{"compound": "Cl-covered Ge(001)-2×1", "system": "reaction AsH3(g) + Cl* → AsH2* + HCl(g) (exchange with a surface group; the two bonds swap partners) at a surface Ge atom, 2.56 nm² cell", "method": "rev-vdW-DF2//r²SCAN+rVV10", "remark": "not checked against measurements; a higher saddle may lie on the way; the saddle covers only a later part of the step", "activation energy with respect to the adsorbed reactant [eV]": 0.62, "relative energy of the transition state (zero = separated reactants) [eV]": 0.49, "maximum uphill energy along the full pathway through desorption, from any state to any later one [eV]": 0.62}
{"compound": "4H-SiC(0001̄) with a monolayer of H (one on each outermost C atom)", "system": "etch step (*Si)3CH + CH3(g) → (*Si)3C• + CH4(g) (CH3• taking H), in-plane cell area of 0.98 nm²", "method": "HSE06-D3(BJ)//r²SCAN+rVV10 with a ωB97M-V cluster correction", "remark": "r2SCAN+rVV10 missed its lab check on barriers; on the hexagonally stacked one of this polytype's two terraces; semilocal DFT tends to lower or remove radicals' barriers", "reaction barrier measured from the adsorbed initial state [eV]": 0.47, "transition state energy E_TS referenced to the free reactants [eV]": 0.34, "backward activation energy E_a,b (adsorbed products as reference) [eV]": 0.75, "largest forward energy span between any two states of the reaction profile, including desorption [eV]": 0.47}
{"compound": "H-terminated Si(110) (one H per surface Si atom)", "system": "etch step H2O2(g) → H2O (near the surface, with no covalent bond to it) + O (on the site's own Si and its neighbour H), with the surface's Si-H (the named bond) parted (the first reaction of H2O2 near the Si-H end group's bond of (*Si)(*SiH)2SiH), in-plane cell area of 1.25 nm²", "method": "rev-vdW-DF2//r²SCAN+rVV10", "remark": "r2SCAN+rVV10 missed its lab check on barriers; another bond may react more easily", "reaction barrier measured from the adsorbed initial state [eV]": 0.64, "transition state energy E_TS referenced to the free reactants [eV]": 0.43, "reverse barrier [eV]": 4.67, "overall energy barrier (largest rise from any state to a later one) [eV]": 0.64}
{"compound": "(101)-oriented alpha-cristobalite SiO₂ with a silanol number of 4.9 OH/nm2 (all single silanols)", "system": "reaction O-AsCl2* + H2O → O-AsCl(OH)* + HCl (co-reactant's ligand exchange; following O-H* + AsCl3 → O-AsCl2* + HCl; the grafted As is bonded to one O of the surface), simulation cell of area 1.63 nm²", "method": "RPBE//r²SCAN+rVV10", "remark": "r2SCAN+rVV10 missed its lab check on barriers; a higher saddle may lie on the way", "ΔE‡ relative to the adsorbed reactants [eV]": 1.06, "transition state energy E_TS referenced to the non-interacting reactants [eV]": 0.65, "reverse energy barrier from the product state before desorption [eV]": 0.51, "maximum rise in energy from any state to a later one on the full reaction and desorption profile [eV]": 1.06}